DFT results

The reaction Si-O + HF → Si-F + H-O of one molecule with one Si-O bond in glassy SiO_x at x = 1.75 (Si<sub>40</sub>O<sub>70</sub> structural model) (for one representative 1.62 Å Si–O bond, attacked Si coordinated by 4 O, leaving O by 2 Si, Si–O–Si angle 125°) was studied in PBE0-D3(BJ) on r2SCAN+rVV10 geometries (remark: the same calculation in r2SCAN+rVV10 missed its lab check on reaction energies; the glass is a bond-switching model; the attacked bond doesn't fully break), where its product-state energy with the free molecule plus empty glass as the zero of energy (negative = more stable) equals 0.38 eV.

adsorbed GeH<sub>4</sub> on 4H-SiC(0001):OH with every surface Si site bearing one OH (non-dissociative adsorption, θ = 1.02 nm⁻²) was studied in r2SCAN+rVV10 (remark: an idealized termination), where its substrate deformation energy E<sub>def</sub>,sub equals 0.00 eV, its adsorbate contribution to the deformation energy equals 0.00 eV, its ΔE<sub>int</sub> of the deformed adsorbate and slab equals -0.20 eV, its nonlocal correlation contribution to the adsorption energy (dispersion) equals -0.13 eV, its adsorption ΔZPE equals 0.03 eV and its harmonic wavenumber of the highest-frequency adsorbate mode equals 2172 1/cm.

Zn on La's site in hexagonal La2O3 (P-3m1) (net spin 0 μB at charge -1 and 1 μB at charge -2) was studied in DFT (r2SCAN) (remark: one charge is never the lowest (negative U)), where its generalised configuration coordinate offset ΔQ between the -1 and -2 charge states equals 6.35 amu^½ Å and its peak atomic displacement for the -1/-2 charge-state pair equals 0.68 Å.

Ir<sub>Si</sub> in CoSi (P2<sub>1</sub>3) was studied in RPBE + defect scattering theory (remark: not checked against measurements; only the initial slope, as a whole at.% may add far less; it's magnetic in only some functionals), where its specific residual resistivity (dilute limit) equals 629 μΩ cm per at.%.

Within transition-state theory on rev-vdW-DF2//r2SCAN+rVV10, MoCl5 adsorbed on a full inhibitor layer of diethyl disulfide (bound by Et2S2 → 2 C2H5S*; 2.7 per nm²), less one molecule per cell, on clean W(110) surface (supercell area of 1.48 nm²) (remark: not checked against measurements; the inhibitors move aside, over an unknown barrier; with estimated vibrations) is found to have an activation energy for molecular desorption from the Arrhenius equation at 400 °C of 6.12 eV, a base-10 logarithm of the rate constant for desorption of the intact molecule in s⁻¹ at 250 °C of -40.3, a base-10 logarithm of the rate constant for desorption of the intact molecule in s⁻¹ at 400 °C of -27.2 and a base-10 logarithm of the rate constant for desorption of the intact molecule in s⁻¹ at 550 °C of -18.8.

Within harmonic transition-state theory on r2SCAN+rVV10//rev-vdW-DF2, the reaction Hf(cyclo[CCHCHCHCH])* → Hf* + cyclo[CCHCHCHCH]* on Hf/N-terminated HfN(100) (remark: the same calculation in rev-vdW-DF2 missed its lab check on barriers; the program warned about an electronic state; DFT didn't follow the whole path) is found to have a log10(k<sub>f</sub>/s⁻¹) at 200 °C of -7.6, a log10(k<sub>f</sub>/s⁻¹) at 300 °C of -4.1, a log10(k<sub>f</sub>/s⁻¹) at 400 °C of -1.6 and a 300 °C reverse rate constant per site at unit coverages, log10(k/s⁻¹) of 8.1.

An H atom (neighbours Zn at 1.64 Å (which has 3 O), Ga at 1.68 Å (4 O); nearest O at 2.38 and 2.57 Å) at interstitial H (charge -1; as H on metal; nearest metals Zn at 1.7 Å, Ga at 1.7 Å, Ga at 3.1 Å, In at 3.4 Å and In at 3.4 Å) in InGaZnO<sub>4</sub> with an amorphous structure was studied in HSE06 on r2SCAN geometries (remark: such values missed their lab check, which had only other elements; a learned potential made the glass; usually not the lowest form at this charge; includes a lasting rearrangement of the glass), where its electric quadrupole coupling constant C_Q of the ²H nucleus equals 0.081 MHz and its quadrupolar asymmetry equals 0.31.

Within LAK on r2SCAN geometries, an O atom (bonded to 3 In and 1 Ga at 1.85 to 2.43 Å) in amorphous In-Ga-Zn-O (In:Ga:Zn = 3:1:1) (defect-free quenched configuration #1) (remark: such values missed their lab check; a learned potential made the glass) is found to have a ¹⁷O NMR quadrupolar coupling parameter C_Q of 2.89 MHz.

Within r2SCAN+rVV10, the reaction O-H* + HfCl4 → O-HfCl3* + HCl at a full inhibitor layer of 3-hexyne (bound by hexyne + H* → C6H11*; 2.7 per nm²) on amorphous TiO<sub>2</sub> surface with an OH density of 4.1 nm⁻² (supercell area of 1.46 nm²) (remark: not checked against measurements; one patch of a glass that a learned potential made; the separated products may be too high) is found to have a reaction energy from the separated reactants to the separated products of -0.38 eV.

The reaction O-AlMe2* + H2O → O-AlMe(OH)* + CH4 (co-reactant's ligand exchange; following O-H* + AlMe3 → O-AlMe2* + CH4; the grafted Al is bonded to one O and one OH of the surface) on hydroxylated α-Al<sub>2</sub>O<sub>3</sub>(0001) with 15.3 bridging OH/nm² (surface supercell of 1.37 nm²) was studied in transition-state theory on r2SCAN+rVV10 (remark: this method missed its lab check on barriers), where its decadic logarithm of the rate per available site in 1/s, from the gas phase over the barrier, at 1 Torr and 100 °C equals 4.4, its decadic logarithm of the rate per available site in 1/s, from the gas phase over the barrier, at 1 Torr and 200 °C equals 3.7, its decadic logarithm of the rate per available site in 1/s, from the gas phase over the barrier, at 1 Torr and 300 °C equals 3.4, its decadic logarithm of the rate per available site in 1/s, from the gas phase over the barrier, at 1 Torr and 400 °C equals 3.1, its log10 k (s⁻¹) for barrier crossing from the adsorbed state, 100 °C equals 5.9 and its log10 k (s⁻¹) for barrier crossing from the adsorbed state, 200 °C equals 7.1.

Within r2SCAN+rVV10, the reaction O-MoCl4* + NH3 → O-MoCl3(NH2)* + HCl (co-reactant's ligand exchange; following O-H* + MoCl5 → O-MoCl4* + HCl; the grafted Mo is bonded to one O of the surface) on α-cristobalite SiO2(101) with 4.9 single silanols per nm² (1.63 nm² cell) is found to have a ZPE correction to the activation barrier, relative to the adsorbed state of -0.17 eV, a ZPE contribution to the saddle-point energy relative to the separated reactants of -0.02 eV, a zero-point vibrational contribution to ΔE<sub>ads</sub> in the pre-reaction state of 0.15 eV and a zero-point vibrational energy (ZPVE) correction to the reaction energy between separated reactants and separated products of -0.07 eV.

Within rev-vdW-DF2 on r2SCAN+rVV10 geometries, one HF molecule in hydrogenated amorphous silicon carbonitride (a-SiCN:H, 21 at.% H, Si<sub>46</sub>N<sub>32</sub>C<sub>26</sub>H<sub>28</sub> cell) (guest in the most stable position of one cell, its centre 2.47 Å from the nearest atom of the empty glass, nearest guest–host pair H–N at 1.53 Å) (remark: not checked against measurements; the glass is a bond-switching model; for the intact gas, which may also react with the glass) is found to have an E<sub>sol</sub> (vs. free gas, < 0 if bound) of -0.54 eV.

Within transition-state theory with Eckart tunneling on PBE0-D3(BJ)//ωB97X-D3(BJ), the gas-phase reaction RuO4 + HOSiH2OSiH2OH → RuO3(OSiH2OSiH2OH)(OH) (path: proton relay through the neighboring OH; second reactant: a molecular model of a pair of neighbouring silanols; surface modeled: silica) (remark: not checked against measurements; the direct proton transfer may be lower) is found to have a decadic logarithm of the reaction rate constant in cm³ per molecule per second at 100 °C in the high-pressure limit of -32.4, a decadic logarithm of the reaction rate constant in cm³ per molecule per second at 200 °C in the high-pressure limit of -29.0, a decadic logarithm of the reaction rate constant in cm³ per molecule per second at 300 °C in the high-pressure limit of -26.7 and a decadic logarithm of the reaction rate constant in cm³ per molecule per second at 400 °C in the high-pressure limit of -25.0.

Within BEEF-vdW on rev-vdW-DF2 geometries, an ordered monolayer of the thiol C11H24OS (R-SH → RS* + H*, R = 11-hydroxyundecyl, H* on a surface anion) on (001) face of bare monoclinic WO<sub>3</sub> (1-molecule cell, 1.84 molecules/nm²) (remark: this kind of calculation missed its lab check; such changes were mostly too negative; protons moved, so the layer isn't quite the equation's product) is found to have a ΔΦ (vacuum level shift, no band bending) of -1.57 eV.

Within RPBE, the Σ7 (321)[-111] symmetric tilt grain boundary in fcc Al (stretched perpendicular to the GB plane at 0 K, in-plane lattice parameters fixed, bicrystal of 52 sites, 4.9 Å minimum width, GBs 14 Å apart, energy cutoff of 450 eV, strain measured from the undoped bicrystal length, tension taken as positive) is found to have a normal traction at 15.75% strain of 8.1 GPa, a normal traction at 16.5% strain of 7.2 GPa, a normal traction at 18% strain of 7.5 GPa, a normal traction at 21% strain of 6.4 GPa and a normal traction at 24% strain of 6.5 GPa.

Within r2SCAN on HSE06 geometries, Co<sub>Hf</sub> in monoclinic HfO<sub>2</sub> (P2<sub>1</sub>/c) (0 charge state, S = 5/2, symmetry close to C1) (remark: a lower, rearranged state exists) is found to have a total spin-up minus spin-down population of the Co atoms of 3.11 electrons, a total spin-up minus spin-down population of the Hf atoms of 0.00 electrons and a total spin-up minus spin-down population of the O atoms of 1.89 electrons.

Within harmonic transition-state theory on r2SCAN+rVV10//rev-vdW-DF2, the reaction ScHI<sub>2</sub>* + H* → ScI<sub>2</sub>* + H<sub>2</sub>* on the Al/Sc-terminated Al<sub>3</sub>Sc(111) surface (remark: the same calculation in rev-vdW-DF2 missed its lab check on barriers; the saddle is only one stage's, and another may be higher; DFT didn't follow the whole path) is found to have a 200 °C forward rate constant per site at unit coverages, log10(k/s⁻¹) of 4.1, a 300 °C forward rate constant per site at unit coverages, log10(k/s⁻¹) of 5.7, a 400 °C forward rate constant per site at unit coverages, log10(k/s⁻¹) of 6.9 and a 300 °C reverse rate constant per site at unit coverages, log10(k/s⁻¹) of 10.6.

Within PBEsol on rescaled r2SCAN geometries, a free-standing (100) slab, 0.72 nm thick, of AlNi (Pm-3m) (ordered array of 6.1 hydrogen adatoms per nm² on the upper face of 5 atomic layers ending in aluminum on both sides) (remark: not checked against measurements) is found to have an E<sub>ads</sub> per H atom (vs. ½ H<sub>2</sub>, negative = exothermic, ZPE excluded) of -0.47 eV.

the RuAl(110) surface carrying 16.0 adsorbed sulfur atoms per nm², with no adsorbates beforehand (cell area 1.00 nm²) was studied in r2SCAN+rVV10 (remark: a rebuilt layer, which a real surface needn't reach; r2SCAN+rVV10's magnetism here may be an artefact), where its pre-modification mean Bader charge of surface Al that becomes bonded to 1 added S equals 1.87 e, its post-modification mean Bader charge of surface Al bound to 1 added S equals 2.13 e, its average initial length of the Al–Ru back bonds left unbroken by the modification, for surface Al atoms that bond to 1 added S equals 2.573 Å and its mean d(Al–Ru) of intact back bonds, post-modification, surface Al with 1 added S equals 2.564 Å.

Within PBE0-D3(BJ)/SMD//B3LYP-D4, the reaction H<sub>3</sub>PO<sub>4</sub> + SiF<sub>3</sub>(OAs(OH)<sub>2</sub>) → SiF<sub>3</sub>(OP(O)(OH)<sub>2</sub>) + As(OH)<sub>3</sub> in aqueous solution (1 M undissociated species in pure water, implicit solvent only) (remark: checked against only a few measurements) is found to have a Gibbs free energy change for the reaction at 25 °C of 19.0 kJ mol⁻¹.

Ti<sub>i</sub> in beta-Si<sub>3</sub>N<sub>4</sub> (P6<sub>3</sub>/m) (charge state +2, total spin 1, approximate point group S<sub>6</sub>) was studied in PBEsol on HSE06 geometries, where its total spin-up minus spin-down population of the N atoms equals 0.18 electrons, its total spin-up minus spin-down population of the Si atoms equals 0.14 electrons and its total spin-up minus spin-down population of the Ti atoms equals 1.69 electrons.

Within scalar-relativistic LDA, a pair of neutral Rh and Te atoms in vacuum (lowest-energy state found, with respect to the isolated atoms) (remark: not checked against measurements) is found to have an interaction energy at a separation of 0.35 Å of 8851.9 eV, an interaction energy at a separation of 0.4 Å of 6106.5 eV, an interaction energy at a separation of 0.45 Å of 4411.0 eV, an interaction energy at a separation of 0.5 Å of 3282.1 eV, an interaction energy at a separation of 0.6 Å of 1866.7 eV and an interaction energy at a separation of 0.7 Å of 1070.6 eV.

Within HSE06-D3(BJ)//r2SCAN+rVV10, the reaction Ga(CH3)3(g) → Ga(CH3)2* + CH3* (dissociative adsorption; Ga(CH3)2 goes to the N atom and CH3 to the Ga atom) at two bonded surface atoms (bare Ga and bare N) on clean GaN(10-10), with one In atom in the nearest like top site that isn't bonded to the site (1.32 nm² cell) (remark: not checked against measurements) is found to have a binding energy before reaction (negative if bound) of -1.85 eV and a ΔE<sub>rxn</sub> from the separated reactants to the product of -2.67 eV.

Within ωB97M-V/SMD//B3LYP-D4 with no outer waters, the monoanion [RuF(OH)<sub>3</sub>(H<sub>2</sub>O)<sub>2</sub>]⁻ in water solution (octahedral coordination, spin doublet) is found to have a WBI of the Ru-F bond of 0.35, a min. Ru–O(hydroxo) Wiberg bond order (WBO) of 0.48, a highest WBI among the Ru–OH bonds of 0.64, a lowest Ru–O(H2O) WBI of 0.22 and a highest Wiberg bond index (WBI) between Ru and a coordinated water molecule of 0.23.